compound; space group; case; theory; remark; result
fluorinated MgO(111), with 13.1 bridging F per nm², after adsorbing 4.4 HF per nm²; -; removal of one surface atom as H2O(g), 0.92 nm² cell; rev-vdW-DF2//r2SCAN+rVV10; "not checked against measurements; a rebuilt layer, which a real surface needn't reach; an upper bound"; energy of removal at the most favourable site found, using surface ligands where any are needed 2.50 eV
wurtzite GaN; P63mc; B on Ga's site next to Fe on Ga's site, net spin 5 μB at charge 0 and 4 μB at charge -1; DFT-HSE06; -; "generalised configuration coordinate offset ΔQ between the 0 and -1 charge states 1.00 amu^½ Å; ΔR_max between charge states 0 and -1 0.09 Å"
HZO; Pc; Fe-on-Hf substitution, net spin 4 μB at charge +2 and 5 μB at charge +1, in a metastable form at charge +2; DFT-HSE06; "the same atoms are lower as another defect; may be a broken-symmetry spin state; the spin is unsure; from an extrapolated curve; such values missed their lab check"; "reorganization energy in charge state +2, from the optimized geometry of charge state +1 0.97 eV; mean number of phonons emitted (Huang–Rhys factor) on relaxing in charge state +2 from the charge +1 geometry 30"
heterostructure of SiO2 on 4H-SiC with (11-20) substrate orientation; -; "C atom (bonded to 1 C at 1.56 Å and 3 Si at 1.92 to 1.95 Å; 1.7 Å from the defect's centre; 2.4 Å into the 4H-SiC from the interface) at a Si vacancy (charge +1; spin moment 1 μB; 3.8 Å into the 4H-SiC from the interface) in a stack"; PBEsol ΔSCF on HSE06 geometries; "atoms' shifts narrowly missed their lab check; one small model of the interface; atoms move off their sites"; "C 1s chemical shift due to initial-state effects, relative to the same atom in the defect-free system 1.11 eV; final-state relaxation contribution to the C 1s BE shift vs. the same atom with no defect -0.11 eV"
α-cristobalite SiO2(101) surface with 4.9 single silanol groups per nm²; -; "band of the C-H stretch of CH3 bonded to N (the higher in wavenumber of 2 such; 4 modes per cell) at the reacting site after the step O-SiMe3* + Sn(NMe2)4 → O-Sn(NMe2)3* + SiMe3(NMe2) (earlier: SiMe3(NMe2) binds at O-H and loses NMe2 as HNMe2), 1.6 nm² cell"; r2SCAN+rVV10; "not checked against measurements; the product may have lower forms"; IR intensity per cell with the field normal to the surface 15 km/mol
β-silicon nitride; -; Ti-on-Si substitution paired with a H interstitial, net spin 1 μB at charge -2 and 0 μB at charge -3, in a metastable form at charge -2; DFT-HSE06; "a lower electronic state was found; the pair isn't bound at some charges; such energies were too low in their lab check"; "vertical electron photoionization energy of the defect in charge state -3 1.83 eV; vertical emission energy for radiative hole capture at charge state -3 3.93 eV"
adsorbed AlI3 on Al-terminated Ni2Al3(10-11); -; -; rev-vdW-DF2; "this method missed its lab check on binding energies; some starts fell apart, so it may be short-lived"; "harmonic Gibbs free energy of adsorption at 10 Pa and 200 °C -1.58 eV; harmonic Gibbs free energy of adsorption at 10 Pa and 300 °C -1.31 eV; harmonic Gibbs free energy of adsorption at 10 Pa and 400 °C -1.05 eV"
Ca/Zr co-substituted GaN in the layered hexagonal phase, kept flat, with cation-site fractions of 8.33% and 8.33%, respectively; -; clamped to the wurtzite phase's (0001) plane at +2% biaxial strain, one quasi-random Ga40Ca4Zr4N48 cell; r2SCAN+rVV10; -; "mean qB(Ga) 1.68 e; mean qB(Ca) 1.41 e; mean qB(Zr) 2.33 e; mean qB(N) -1.71 e"
β-phase ZrF4(100) with a single added ZrF4 unit; -; added Zr atom (originally bonded to 6 F) carrying 2 OiPr (the surface has 2 F fewer), 1.54 nm² cell; r2SCAN+rVV10; a state may be metastable; "atoms-in-molecules (AIM) Bader charge of Zr 2.76 e; combined Bader charge of the ligands -1.06 e; Zr atom outward displacement 0.02 Å; shortest surface bond of the Zr atom 2.11 Å; no. of Zr-surface bonds left 3"
wurtzite AlN; P63mc; Mg on Al's site next to Ti on Al's site, charge -1, spin 1/2, about Cs symmetry, nucleus: Ti with 4 N at 1.90 to 2.09 Å, part of the defect and with the most spin; DFT-HSE06; "transition-metal guests' couplings missed their lab check; the orbital term is left out, and may be large"; A_dip(⁴⁷Ti) (A∥ = A_iso + 2A_dip) 16.0 MHz
Sn grain boundary diffusion along the Σ9 (221)[1-10] symmetric tilt boundary in fcc Rh; -; -; DFT-r2SCAN; this method missed its lab check; E_segr vs the solute in its ground-state site in bulk Rh (<0 = bound) -0.25 eV
initially bare Nb(110), after adsorbing 13.0 I per nm²; -; removal of one surface atom as NbI5(g), 0.92 nm² cell; RPBE//r2SCAN+rVV10; "not checked against measurements; a rebuilt layer, which a real surface needn't reach; an upper bound"; energy of removal at the most favourable site found, using surface ligands where any are needed -0.85 eV
normal spinel magnesium aluminum oxide; -; Re-on-Al substitution; r2SCAN with HSE06 band edges; "spin-orbit coupling matters here, and is left out; less sure for a partly filled d or f shell; an unsure finite-size correction; the host's gap may be too narrow"; "triple donor level (3+/2+) above Ev 0.88 eV; triple donor level (3+/2+) below Ec 6.30 eV"
rutile GeO2 (P42/mnm) with F at 1.04% of the O positions and a dopant density of 7.5 × 10²⁰ /cm³; -; periodic array of neutral dopants, at the undoped r2SCAN lattice, no spin-orbit coupling; DFT-r2SCAN; not checked against measurements; "v_doped/v_undoped (band velocity at the Fermi surface, supercell folding corrected) 1; fraction of spectral weight remaining in the unfolded band at the Fermi surface (FS) 98 %; contribution of fluorine orbitals to the band on the Fermi surface (FS) 0.4 %; contribution of the replaced host atom to the band at the Fermi surface before doping 0.5 %"
Ni_i in amorphous Ta2O5; -; charge +3, Fermi level at mid-gap, mean over cells' lowest sites; r2SCAN+rVV10 on r2SCAN geometries; "not checked against measurements; a learned potential made the glass"; "solution energy with bulk nickel as the reference state 0.56 eV; formation energy with μ_Ni set to the energy of an isolated Ni atom -4.29 eV"
O interstitial near the amorphous HfO2/amorphous In2O3 interface; -; 6.8 Å into the amorphous In2O3 from interface 1, bonded to 1 In + 2 O at charge +2, bonded to 4 In at charge -2; HISS; "one site in one model; a metastable level in HSE06; the defect moves or rebonds away from this site; the same calculation in HSE06 missed its lab check"; Et − Ev (+1/0), a-In2O3 1.57 eV
tantalum mononitride; P-6m2; unsupported nanowire of diameter 1.56 nm with its axis along [2-1-10], made, 52 atoms per repeat, as Ta26N26; DFT-r2SCAN; -; "fraction of bulk bonds broken in the ideal cut (bond cutoff 2.67 Å) 14 %; ratio of undercoordinated to total atoms Nuc/N_tot for the ideal bulk truncation 40 %"
Zr on one Ti site 0.2 Å below the TiN(100) surface; -; -; BEEF-vdW on rescaled rev-vdW-DF2 geometries; the same calculation in rev-vdW-DF2 missed its lab check on pure metals; "E_f(Zr_Ti) with respect to solid Zr and Ti -0.09 eV; energy of the impurity at this site relative to the same kind of site 4.2 Å deep (negative means more stable here) -0.56 eV"
the gas-phase ion-pair formation e⁻ + Si(NMe2)2 → Si(NMe2)⁻ + NMe2⁺ (rearranged) + e⁻; -; -; CCSD(T)//ωB97X-D3(BJ); "not checked against measurements; a ground state's spin is unsure"; thermodynamic threshold (T = 0 K) 9.18 eV
gas-phase dissociative electron attachment e⁻ + Mg(OH)(Me-amd) → Mg(Me-amd) + OH⁻; -; Me-amd: N,N'-dimethylacetamidinato; PBE0-D3(BJ)//ωB97X-D3(BJ); not checked against measurements; thermodynamic threshold (T = 0 K) 3.08 eV
amorphous InGaO_x (In/Ga = 2/1); -; "O atom (bonded to 2 In and 1 Ga; 3.37 Å from the defect) at an O vacancy with one H 2.6 Å away (charge -1; as H on metal; the missing O was bonded to 2 In and 1 Ga; the metals nearest to the vacant site are In at 1.4 Å, In at 1.9 Å, Ga at 2.2 Å, In at 3.4 Å and In at 3.4 Å)"; LAK on r2SCAN geometries; "such values missed their lab check; a learned potential made the glass; metals trap two of the electrons, and in HSE06 such forms are almost never as stable as charge +1"; C_Q(¹⁷O) 5.31 MHz
rock-salt lead(II) selenide; Fm-3m; Ta-on-Pb substitution; DFT-HSE06; "a further charge may be stable; this method missed its lab check"; "highest thermodynamically stable charge state 3 e; lowest charge state that is stable 0.00 e"
monoclinic HfO2; P21/c; C on O's site next to Si on Hf's site, charge -1, spin 1/2, on the O site with 4 Hf at a mean 2.20 Å, about C1 symmetry, nucleus: C with 1 Si at 1.85 Å and 3 Hf at 2.33 to 2.51 Å, part of the defect and with the most spin; DD-PBE0 on HSE06 geometries; this charge is never the stable one; "isotropic HFCC for ¹³C 46.2 MHz; ¹³C anisotropic hyperfine parameter b (A∥ = a + 2b) 59.5 MHz; Voronoi atomic spin population ρ 0.711 electrons"
2H-tungsten diselenide; -; N-on-Se substitution, net spin 1 μB at charge 0 and 0 μB at charge -1; DD-r2SCAN; such barriers missed their lab check, and real ones can be far lower; hole capture barrier from Marcus theory (initial charge state -1) 1.18 eV
H interstitial in 3:1:2 (In:W:Zn) amorphous In-W-Zn oxide; -; 155-atom sample no. 2, Fermi level at the conduction band minimum, against ½H2; HSE06 (relaxed in HSE06); "a learned potential made the glass; not checked against measurements"; "formation energy of the most favorable site in the +1 charge state -0.42 eV; formation energy E_f at the most favorable site for charge -1, with the -1 state restricted to the hydride 0.04 eV"
vapor-phase GeH2 insertion into a bond of Si(CH3)4 producing CH3GeH2Si(CH3)2CH3; -; -; CCSD(T)//ωB97X-D3(BJ); -; 298 K reaction enthalpy -159.2 kJ/mol
amorphous HfO2 between TaN(001) electrodes with 4.8 more O per nm²; -; "Al on Ta's site (in the electrode's outer plane; nearest its centre are Al at 0.0 Å, O at 1.8 Å and N at 1.9 Å) in a stack"; PBEsol on r2SCAN geometries; "atoms' shifts narrowly missed their lab check; one small model of the interface; the stack has a lower, rebuilt form"; "defect-induced Ta 4f XPS binding energy shift in the initial-state approximation, averaged over 2 atoms located 3.0 Å from the center of the defect 0.07 eV; defect-induced initial-state Ta 4f binding-energy shift for one atom 3.1 Å from the defect center (lower-valued of 2 site types at that distance) -0.05 eV; initial-state contribution to the defect-induced Ta 4f binding-energy shift ΔEB of an individual atom 3.1 Å from the defect center (algebraically higher of 2 distinct shifts at that distance) 0.04 eV; defect-induced initial-state Hf 4f CLS of a single atom at 3.1 Å from the centre of the defect -0.04 eV; defect-induced initial-state Ta 4f CLS of a single atom at 3.2 Å from the centre of the defect 0.01 eV; defect-induced initial-state Ta 4f CLS of a single atom at 3.3 Å from the centre of the defect -0.05 eV"
hydroxylated m-ZrO2(-111) at a bridging OH coverage of 4.5 nm⁻²; -; P atom (bonded to 3 O and C) of intact adsorbed BuPO3H2, coverage 0.75 per nm²; r2SCAN on r2SCAN+rVV10 geometries; at best metastable, as a reacted form is lower; "Bader charge on P in the ground state 3.50 e; Bader charge of P with the core hole (hole charge included) 2.80 e; number of electrons gained by the adsorbate on core-hole formation from Bader analysis, which overestimates the charge transfer 0.15"
a single In adatom at a close-packed step of Ta(110); -; -; transition-state theory on RPBE with PBEsol's prefactor; "the same calculation in r2SCAN+rVV10 missed its lab check on barriers; the prefactor is assumed, and may be tenfold off"; "interlayer mass-transport rate per path, exchange mechanism, downward, at 25 °C 0.049 s⁻¹; interlayer mass-transport rate per path, exchange mechanism, downward, at 100 °C 25 s⁻¹; interlayer mass-transport rate per path, exchange mechanism, downward, at 250 °C 29000 s⁻¹; interlayer mass-transport rate per path, exchange mechanism, downward, at 400 °C 1.5e+06 s⁻¹"
trigonal LN; -; Br-on-O substitution, in the growth that favours it most, with chemical potentials relative to the elements of -1.47 eV for Br and -3.56 eV for O; r2SCAN with HSE06 band edges + a polaron self-interaction correction; not checked against measurements; ΔEf(q = 0) with the Fermi energy at the VBM 3.19 eV
rhenium; P6_3/mmc; substrate-free layer, 0.63 nm thick, parallel to the (10-11) plane, 6 atomic layers, both faces Re-terminated and cut 0.35 Å above the next layer, 300 K, current along [1-210]; DFT-r2SCAN; not checked against measurements; "ballistic Landauer conductance per unit width at μ − EF = -0.2 eV 10.1 G₀/nm; ballistic Landauer conductance per unit width at μ − EF = -0.1 eV 10.4 G₀/nm; ballistic Landauer conductance per unit width at μ − EF = +0.1 eV 11.1 G₀/nm; ballistic Landauer conductance per unit width at μ − EF = +0.2 eV 11.5 G₀/nm"
bare CoSi2(111), ending in a Si-Co-Si trilayer; -; "surface Co atom (bonded to 7 Si, and to Al of the adsorbate; 0.5 Å below the adsorbate-free surface's top heavy atom) beside reacted AlMeCl2 (split into AlCl2 (on Co) and CH3 (on Si)), coverage 0.91 per nm²"; PBEsol ΔSCF on r2SCAN+rVV10 geometries; "its lab check passed, but had no case like this; its calibration, in a metal, may not carry over; other products may be lower"; Co 2p3/2 binding energy (referenced to the Fermi level, calibrated to one measured line) 778.53 eV